DFT-PBEsol run on ordered RaSr0.5Ca0.5 (F-43m) finished: ρ_calc = 4.42 g/cc, DOS at E_F = 1.60 per eV per atom
DFT (r2SCAN) run on MgF2 (I41/amd) finished: calculated E_g (direct) = 8.38 eV; vs lab value: MgF2 (P42/mnm): optical gap = 11.8 eV (single crystal)
DFT (r2SCAN) run on Li6CaMg2O6 (R-3) finished: formation energy = -2.35 eV per atom
hybrid DFT (HSE06) run on LiAl2Se3I (Cm) finished: calculated band-gap energy = 3.23 eV
hybrid DFT (HSE06) run on BaPdS2 (Cmcm) finished: calculated band-gap energy = 1.19 eV
a calculation of effective masses (r2SCAN on HSE06's structure, without spin-orbit coupling) run on K2RhGaH6 (Fm-3m) finished: energy separation between the VBM and the opposite-spin valence band edge = 0.00 eV, r2SCAN mean effective mass m* of the heavier carrier type = 0.30 mₑ
DFT (r2SCAN) run on RbNa4PbSb (R3m) finished: mean atomic volume = 32.6 A^3/atom
DFT (r2SCAN) run on layered perovskite La2Ti2O7 (P21) finished: low-frequency dielectric constant = 61.5; vs lab value: static permittivity = 50 (ceramic)
DFT (r2SCAN) run on Tl4OF2 (C2/m) finished: optical dielectric constant calculated with r2SCAN = 6.72
hybrid DFT (HSE06) run on LiGaSiTe4 (I-4) finished: calculated band-gap energy = 1.96 eV
a calculation of effective masses (r2SCAN on HSE06's structure, without spin-orbit coupling) run on Cs2Bi2Al2O7 (P-3m1) finished: m_h* along the lightest direction = 2.35 mₑ, energy separation between the highest and second-highest valence bands at the VBM k-point = 0.01 eV, minimum energy separation to the next conduction band for states near the CBM = 0.98 eV, minimum splitting between the top two valence bands near the VBM = 0.00 eV
anisotropic Eliashberg theory in PBEsol run on BaSn (Cmcm) finished: superconducting critical temperature T_c (anisotropic Migdal–Eliashberg) = 0.0 K
rev-vdW-DF2 run on LiAu2Br4 (P-42m) finished: ρ_calc = 5.70 g/cc, decomposition energy (negative if stable) = 123 meV atom⁻¹, DOS at E_F = 0.32 per eV per atom
DFT (r2SCAN) run on LiBa4O3 (R-3m) finished: calculated band-gap energy = 0.00 eV
DFT (r2SCAN) run on Cs2MgF4 (I4/mmm) finished: ρ_calc = 4.72 g/cc, decomposition energy (negative if stable) = 3 meV atom⁻¹, energy of cohesion = 4.28 eV per atom
DFT (r2SCAN) run on NaRa2Pt2 (R-3m) finished: highest magnetic moment on any atom = 0.03 μ_B, μ_0M_s = 0.03 T, magnitude of the spin polarisation of the Fermi-level density of states = 15 %
DFT (r2SCAN) run on LiPd2H2 (I4/mmm) finished: formation energy = -0.28 eV per atom
hybrid DFT (HSE06) run on K2PtS2 (Immm) finished: calculated E_g (direct) = 3.09 eV
hybrid DFT (HSE06) run on BaSrBiTaO6 (P21) finished: mean atomic volume = 16.2 A^3/atom
DFT-PBEsol run on Sc4AgC2I (P-6m2) finished: intrinsic resistivity at 300 K = 58.0 μΩ-cm
DFT (r2SCAN) run on CaBiI (P4/nmm) finished: minimum plasma energy over polarizations = 0.44 eV, integrated solar absorptance A_sol of an optically flat surface = 42 %, −ε′/ε″ (633 nm) = 0.23, reflectivity at 633 nm = 65 %, luminous transmittance in daylight (10 nm film) = 80 %
DFT (r2SCAN) run on Hf2Nb3 (I4/mmm) finished: width of the photon-energy interval showing hyperbolic behaviour = 0.00 eV, CIE 1976 a,b chroma = 12, L* = 75, color coordinate a* = 11, colour coordinate b* = 4, minimum plasma energy over polarizations = 4.63 eV
r2SCAN+rVV10 run on CsCl-type KCl finished: formation energy = -2.26 eV per atom; vs lab value: KCl (Fm-3m): formation enthalpy = -436.5 kJ/mol (298 K)
PET-OMAD, anharmonic (SCPH), static frequency at 300 K (on a structure that the potential relaxed and DFT didn't) run on K2CdF4 (I4/mmm), temperature: 300 finished: static frequency of the lowest Γ-point optical phonon at 300 K from SCPH with a machine-learned potential = 57 cm-1
r2SCAN with independent particles and HSE06's gap run on SbOCl (P21/c) finished: high-frequency dielectric constant ε_∞ in the independent-particle approximation = 4.10, Abbe number = 20.6, spread of the absorption onset energy E_onset between polarisations = 0.20 eV, optical absorption coefficient α at 589 nm = 0.00 per μm
DFT (r2SCAN) run on Li2BeGe (P63/mmc) finished: ρ_calc = 2.79 g/cc, energy of cohesion = 3.01 eV per atom, DOS at E_F = 0.084 per eV per atom
anisotropic Eliashberg theory in PBEsol run on TcBe2 (Fd-3m) finished: superconducting critical temperature T_c (anisotropic Migdal–Eliashberg) = 1.3 K
an independent-particle absorption spectrum (r2SCAN+D4, shifted to HSE06's gap) run on NbOBr3 (Imm2) (remark: by direct transitions alone, 0.10 eV above the indirect gap) finished: photon energy at which the absorption coefficient reaches 1 μm⁻¹ = 2.85 eV
DFT (r2SCAN) run on BaFeO2F (P4/mmm) finished: formation energy = -2.64 eV per atom
DFT (r2SCAN) run on CsBiO2 (C2/c) finished: electronic contribution to the dielectric constant = 3.61, frequency of the lowest Γ-point optical mode = 48 cm-1, maximum phonon frequency ω_max at Γ (with NAC) = 595 cm-1
DFT (r2SCAN) run on Li2HF (R-3m) finished: total magnetic moment per atom = 0.00 Bohr magnetons per atom
PBEsol with the coupling to phonons run on HfPb2 (P6222) finished: Sommerfeld coefficient = 4.85 mJ/(mol K²)